Computed values

Q: What does LDA give for LaZn2GeC in Cmcm, No. 63 (ε_biax = -0.8% in the (001) plane)?
A: The near-Fermi-level density of states (DOS, window half-width ≈ 0.2 eV) is 0.422 states/eV per atom.